Calculated properties

According to harmonic transition-state theory on rev-vdW-DF2, the dissociation of adsorbed HCHO into adsorbed CH2 and O on PF3-precovered Mo(110) (3.6 PF3 per nm²) (periodic surface cell of 1.12 square nanometres) (remark: this method missed its lab check on clean surfaces' barriers) has a log10 of the rate constant of the forward reaction in s⁻¹ at 200 °C of 8.9, a log10 of the rate constant of the forward reaction in s⁻¹ at 300 °C of 9.7, a log10 of the rate constant of the forward reaction in s⁻¹ at 400 °C of 10.3 and a log10 of the reverse rate constant in s⁻¹ at 300 °C, per site at unit coverages of -5.2.
At the r2SCAN+rVV10 level, 4H-SiC(000-1), with one H on each top C atom, after adsorbing 3.1 HF per nm² (0.98 nm² cell) (remark: a rebuilt layer, which a real surface needn't reach; on the hexagonally stacked one of this polytype's two terraces) shows a pre-modification mean Bader charge, lifted surface Si bonded to 3 added F of 2.91 e, a mean Bader charge of lifted surface Si bonded to 3 F from the added atoms, after modification of 3.26 e, a mean d(Si–C) of intact back bonds before modification (lifted surface Si bearing 3 added F) of 1.873 Å and an average length of the remaining back bonds to C on the modified surface, for lifted surface Si binding 3 added F of 1.810 Å.
At the r2SCAN level, an O atom (bonded to 2 In and 1 Zn; 2.82 Å from the defect) at an O vacancy with one H 2.6 Å away (charge -1; as H on metal; the missing O was bonded to 2 In and 1 Zn; the metals nearest to the vacant site are In at 1.5 Å, In at 1.9 Å, Zn at 3.3 Å, Zn at 3.4 Å and Zn at 3.5 Å) in low-density a-InGaZnO4 model with ρ = 5.53 g·cm⁻³ (remark: such values missed their lab check; a learned potential made the glass; the structure isn't a minimum in HSE06; metals trap two of the electrons, and in HSE06 such forms are almost never as stable as charge +1) shows a ¹⁷O NMR quadrupolar coupling parameter C_Q of 3.32 MHz and a η (EFG) of 0.65.
At the r2SCAN on r2SCAN+rVV10 geometries level, a Cl atom (bonded to Si of the surface; one of 2 alike) of reacted SiCl4 (split into Cl2Si (on N) and 2 × Cl (on Si)) on bare (10-10) β-Si3N4 (adsorbed at an areal density of 0.76/nm²) (remark: other products may be lower) shows a Cl Bader charge (ground state) of -0.76 e, an atoms-in-molecules (AIM) charge on Cl with the core vacancy present and its charge counted of 0.03 e, a number of electrons gained by the adsorbate on core-hole formation from Bader analysis, which overestimates the charge transfer of 0.20 and a spread of the Cl 2p3/2 initial-state shifts across like atoms (highest minus lowest) of 0.16 eV.
At the B2GP-PLYP-D3(BJ)//ωB97X-D3(BJ) level, the gas-phase dissociation CrO2Et2 → CrO2Et + C2H5 (remark: not checked against measurements; the double hybrid and the other functionals disagree; spin-contaminated) shows a ΔE_diss(0 K) of 3.03 eV.
At the HSE06 level, a Bi-for-In substitution in ZB indium phosphide (charge-state-specific ground-state geometry) shows a hydrostatic strain-induced shift in formation energy for charge state q = 0 at ΔV/V = -1.5% of 100 meV, a hydrostatic strain-induced shift in formation energy for charge state q = 0 at ΔV/V = +1.5% of -97 meV, a formation energy at -2% (001) biaxial strain relative to the unstrained crystal, q = 0 of 110 meV, a formation energy at +2% (001) biaxial strain relative to the unstrained crystal, q = 0 of -131 meV, a ΔE_f (q = 0) at -1% strain under uniaxial stress along [110] of 26 meV and a ΔE_f (q = 0) at +1% strain under uniaxial stress along [110] of -35 meV.
According to r2SCAN-D4//ωB97X-D3(BJ), the gas-phase proton-transfer reaction MoO(OH)3Cl + H2O → MoO(OH)4 + HCl (remark: the same calculation in ωB97M-V missed its lab check on activation energies; the saddle lies below the separated products) has an enthalpy of the singlet transition state relative to the separated reactants at 298 K of -10.1 kJ/mol.
According to rev-vdW-DF2 on r2SCAN+rVV10 geometries, the reaction Si-H + NH3 → Si-NH2 + H2 of one molecule with one Si-H bond in silicon (amorphous, hydrogenated, 10 at.% H, cell formula H12Si108) (3 typical bonds, averaged) (remark: barely checked against measurements; a learned potential made the glass; some cells of the glass have a lower form; probably about 0.2 eV too low, to judge by coupled cluster on molecules) has a barrier height ΔE‡ relative to the infinitely separated molecule and glass of 1.19 eV.
According to LDA on r2SCAN+rVV10 geometries, a short-circuited ZrB2(0001)/Hf0.5Zr0.5O2(001)/ZrB2(0001) capacitor with a polar Pca2_1 film and B-terminated electrodes (single-domain ordered-alloy film of 8 cation layers, abrupt interfaces, AlB2-type ZrB2 coherently strained to the film, cubic fluorite as the polarization reference) (remark: the same calculation in HSE06 missed its lab check) has an electron barrier height for polarization directed toward the interface of 2.29 eV and a Schottky barrier for holes Φ_Bp (P toward the contact) of 1.75 eV.
At the rev-vdW-DF2 level, an ordered monolayer of the sulfonic acid C12H26O3S (R-SO3H → RSO3* + ½ H2, R = dodecyl) on bare Ag(111) surface (Γ = 4.63 molecules nm⁻², 1/cell) (remark: this kind of calculation missed its lab check) shows a d_SAM (top uncoated-surface atom to top adsorbate atom, excl. H) of 15.3 Å.
According to rev-vdW-DF2 on r2SCAN+rVV10 geometries, one Kr atom in vitreous MgAl2O4 (site of lowest insertion energy in one supercell, nearest atom of the unperturbed glass 2.56 Å from its center, tightest contact Kr–O 2.85 Å) (remark: not checked against measurements; a learned potential made the glass) has a solution energy (relative to the free gas, negative if bound) of 1.05 eV.
According to LC-ωPBE-D3(BJ)/SMD//B3LYP-D4, the aqueous cleavage of the Si-H bond of Si(OH)-H on an edge of a ten-atom cage cut from silicon and capped with H, as on a (100) face (a cluster model of silicon) by F⁻ with NH4⁺ (microsolvated by 3 additional H2O, c(preassociated etchant) = 1 mol/L, associative path) (remark: this method missed its lab check) has an overall free-energy barrier ΔG‡ (25 °C, largest climb from the reactants or any earlier minimum) of 78.5 kJ/mol and a log10 of the per-bond transition state theory rate in s⁻¹ at 25 °C with 1 M preformed etchant complex of -1.0.
According to r2SCAN, H at an interstitial site in amorphous In-Sn oxide (In:Sn = 5:1 at. ratio) (charge -1, hydroxyl O bonded to In at 2.22, 2.22 and 2.49 Å, next O at 1.59 Å from H) (remark: a learned potential made the glass; this method's wavenumbers just missed their lab check) has a harmonic O–H stretch wavenumber of 2796 cm⁻¹, a d(O–H) of 1.012 Å and a q_Bader(H) of 0.60 e.
At the r2SCAN+rVV10 level, polar Pca2₁ HfO2 containing Mg on 6.25% of cation sites together with compensating O-site vacancies on 3.12% of O sites (epitaxially strained to the (111) plane of the polar phase at 0% biaxial strain, in its own lowest-energy orientation, single Hf30Mg2O62 SQS) shows an effective number of nearest neighbors of Mg of 5.2, a d_mean(Mg), bond length of 2.076 Å, an effective number of nearest neighbors of Hf of 6.6, a d_mean(Hf), bond length of 2.125 Å, an effective number of nearest neighbors of O of 3.4 and a d_mean(O), bond length of 2.122 Å.
According to r2SCAN on r2SCAN+rVV10 geometries, a surface W atom (bonded to H and 10 W; level with the adsorbate-free surface's top heavy atom; one of 2 alike) beside intact adsorbed Sn(NMe2)4 on clean W(110) surface (adsorbed at an areal density of 0.88/nm²) (remark: at best metastable, as a reacted form is lower) has a W Bader charge (ground state) of 0.04 e and an atoms-in-molecules (AIM) charge on W with the core vacancy present and its charge counted of -0.53 e.
According to RPBE ΔSCF on r2SCAN+rVV10 geometries, a Cl atom (in Cl3Ta; bonded to Ta; accepting an H bond from N; Cl-Ta 2.51 Å) of the adsorbed product of the step N-TaCl4* + H → N-TaCl3* + HCl (earlier: TaCl5 binds at N-H and loses Cl as HCl) on θ-TaN(0001), with a full layer of NH in the places of the next N (adsorbed at an areal density of 1.12/nm²) (remark: not checked against measurements; an idealized termination; the program warned about the relaxation's electronic state; the slab is probably too thin, so it may be 0.4 eV off; the product may have lower forms) has a ΔE_B(Cl 2p3/2) + Φ(adsorbate-free surface), relative to the average over 5 Cl bonded to Ta in gaseous TaCl5 of -5.63 eV.
According to HSE06, an As-for-Al substitution in alpha-alumina in R-3c (net magnetization 1 μB (q = -3), 0 μB (q = -4), metastable geometry for q = -3) (remark: one charge is never the lowest (negative U); an unsure charge correction; such energies were too low in their lab check) has an E_opt (vertical), electron photoionization to the conduction band from charge -4 of 3.05 eV and a vertical emission energy for radiative capture of a hole by the defect in charge state -4 of 5.06 eV.
According to optB88-vdW//rev-vdW-DF2, the reaction CH3CH2I* → C2H5* + I* on Ru(0001) precovered with 11.8 F per nm² (1.02 nm² cell) (remark: not checked against measurements; the layer rearranges into a higher form than its reference, and a lower one may exist) has an energy change of the surface reaction, each species adsorbed on its own of 0.52 eV.
According to HSE06 on r2SCAN geometries, an O atom (bonded to 1 Ga and 3 Zn; 3.49 Å from the defect) at interstitial H (charge -1; as H on metal; nearest metals Zn at 1.7 Å, Zn at 2.0 Å, Zn at 2.4 Å, Zn at 2.5 Å and Zn at 2.9 Å) in amorphous GaZnO_x (Ga/Zn = 1/5) (remark: such values missed their lab check; a learned potential made the glass; usually not the lowest form at this charge) has a ¹⁷O NMR quadrupolar coupling parameter C_Q of -3.23 MHz.
According to r2SCAN molecular dynamics, the recoil ejection of GeCl from the surface of Si0.5Ge0.5(100)-(2×1) fully H-terminated on the dimers, with 6.5 Cl per nm² on former H sites (one run with GeCl recoiling as a unit at an initial 7.902 eV along the outward normal, bound to the surface by 3 Ge–Si bonds, its Ge starting 2.09 Å below the uppermost atom, 1.22 nm² supercell at 0 K) has a potential energy gain after 163.43 fs of 5.95 eV and a potential energy gain after 211.13 fs of 6.29 eV.
According to r2SCAN with semicore states, an O atom (bonded to 2 In, 1 Ga and 1 Zn at 1.94 to 2.18 Å) in amorphous indium gallium zinc oxide with an atomic ratio of In:Ga:Zn = 2:1:2 (non-defective cell, melt-quench realization 6) (remark: such values missed their lab check; a learned potential made the glass) has a ¹⁷O NMR quadrupolar coupling parameter C_Q of -1.99 MHz.
At the DD-PBE0 on HSE06 geometries level, Ti on Hf's site next to a vacancy of O in HfSiO4 in I41/amd (charge +1, spin 1/2, about Cs symmetry, nucleus: Ti with 7 O at 2.02 to 2.50 Å, part of the defect and with the most spin) (remark: transition-metal guests' couplings missed their lab check; much of the isotropic part may be the PAW potential's error; the orbital term is left out, and may be large) shows a ⁴⁷Ti isotropic hyperfine coupling constant of 46.5 MHz.
According to binary-encounter-Bethe (BEB) theory on Hartree-Fock orbitals with an ωB97M-V threshold, gaseous GaMeCl (name: chloro(methyl)gallium) (remark: this method missed its lab check) has a maximum total electron ionization cross section σ_max of 9.31 Å².
At the RPBE//rev-vdW-DF2 level, SiH2I2/Si-terminated Mo3Si(110) with an I precoverage of 5.9 nm⁻² (periodic surface cell of 1.35 square nanometres) (remark: the same calculation in rev-vdW-DF2 missed its lab check on clean surfaces) shows a surface binding energy of the adsorbate, E_b (negative if bound) of 0.21 eV.